First-principles data

Compound, Symmetry, System, Functional, Remark, Energy of formation [eV]
MoTaSe3Te, #25, "V_Mo (q = 0) (next to 4 Se and 2 Te), vs. pure elements, 24 atoms/cell", optB88-vdW, "doubtful: the cells may differ in a second way, such as a distortion that only some of them made, so their differences needn't come from the stated change", 2.44
RbMgBi, P4/nmm, "neutral Rb vacancy, 24-atom cell, from the pure elements", PBEsol, -, 1.67
NaH (sodium hydride), #225, "V_Na (q = 0), supercell of 54 atoms, under hydrogen-rich conditions", LDA, doubtful: it includes the strain energy of another functional's geometry, 2.60
GaPtV6, #200, "Vac_V (q = 0), vs. pure elements, 32 atoms/cell", r2SCAN+D3(BJ)-ATM, -, 2.59